Simulation summary

ZrTiO4 (Pmc21) was studied in rigid-ion Morse (force field), where its V/N equals 19.0 Å³/atom.
Ir3Ni (Pm-3m, no. 221) was studied in PBE, where its V/N equals 13.8 Å³/atom.
SiGe5 (P21, no. 4) was studied in RPBE, where its V/N equals 21.6 Å³/atom.
Within r2SCAN+SOC, BiPb (P4/mmm, no. 123) is found to have a V/N of 32.0 Å³/atom.
Within r²SCAN, GaSc3N4 (C2/m, no. 12) is found to have a V/N of 11.0 Å³/atom.
SiGe (P1, no. 1) was studied in Tersoff (force field), where its V/N equals 19.5 Å³/atom.
Within LDA, Al9NbTa2 (C2/m, no. 12) is found to have a V/N of 15.3 Å³/atom.
Within revTPSS, zinc-blende GaSb (F-43m) is found to have a V/N of 28.7 Å³/atom.